Al2Zn2N2SO (Pm); MS1; conduction-band effective mass 0.26 m₀
CaSiN2 (I-42d); HSE12; conduction-band effective mass 1.10 m₀
OsLu2LiO6 (P21/c), in the unit cell of LiLa2OsO6; GGA-PBEsol (remark: doubtful: the gap is so narrow that the bands may be inverted); conduction-band effective mass 1.99 m₀
TaRb3Te4 (I-43m); r²SCAN; conduction-band effective mass 0.84 m₀
tetragonal PbO; HSE; conduction-band effective mass 0.32 m₀
SbAlBr6 (C2/m); vdW-DF-C09; conduction-band effective mass 1.45 m₀
Si2PN3 (P21), on the lattice of Ge2PN3; GGA-PBEsol; conduction-band effective mass 0.75 m₀
CoAsO4 (C2/m); GGA-PBEsol; conduction-band effective mass 1.04 m₀
B5AlN4P2 (R3), +1% biaxial strain in the (0001) plane; AM05; conduction-band effective mass 0.78 m₀
C8H22N2O20 (P-1); rVV10 (remark: doubtful); conduction-band effective mass 6.98 m₀
Cd3Be2Se5 (Imm2); SG4; conduction-band effective mass 0.13 m₀
S2As2O9 (P21/c), at 1 GPa; HSE12 (remark: doubtful: the result may have an error that comes from the set-up or the analysis); conduction-band effective mass 1.56 m₀
C4Cl3CoO4Si (R3); HSE06+D3 (remark: doubtful); conduction-band effective mass 8.66 m₀
HfGeSi2O8 (P3); TPSS; conduction-band effective mass 0.68 m₀
C3H6N8 (P-1), at 1.5 GPa; HSEsol (remark: doubtful); conduction-band effective mass 3.84 m₀
ZrFe2Sn (Fm-3m); r2SCAN+SOC (remark: doubtful: a missing or small moment may come from starting with too little spin, or none); conduction-band effective mass 1.13 m₀
AlInS3 (P63/mmc), biaxial ε_∥ = +2%, (10-10) plane; DFT-LDA; conduction-band effective mass 0.13 m₀
BaIn2SnO6 (R-3); r²SCAN; conduction-band effective mass 0.35 m₀
C12H8AgN5O3 (C2), at a pressure of 4.5 GPa; r2SCAN+rVV10; conduction-band effective mass 1.69 m₀
α-KrF2 (I4/mmm); r2SCAN+D3(BJ); conduction-band effective mass 1.08 m₀
ordered Sc0.4In0.4Ga0.2N (R3m); r²SCAN; conduction-band effective mass 0.41 m₀
Sn2Sc2O7 (C2/m); LAK; conduction-band effective mass 0.47 m₀
C4H11NO2 (P21/c); DFT-LDA; conduction-band effective mass 1.17 m₀
cadmoselite (CdSe), -2.4% [1-100] uniaxial strain; mBJ; conduction-band effective mass 0.17 m₀ [experiment: unstrained CdSe (wurtzite, P63mc): electron mass 0.13 m_e (300 K)]